DFT results

- Ga2SeS in P-3m1: rev-vdW-DF2 exfoliation energy per unit area 16.1 meV/Å²
- Nb5Se in Cmmm, nonmagnetic calculation: r2SCAN meta-GGA ΔEf -0.14 eV atom⁻¹
- (100)-oriented K2TaNiSe4 surface in C2/c: r2SCAN+rVV10 surface energy 0.22 J/m²
- RbNa3Li12Ge4O16 in I4/m: r2SCAN meta-GGA shear modulus 36 GPa, modulus of elasticity in tension 93 GPa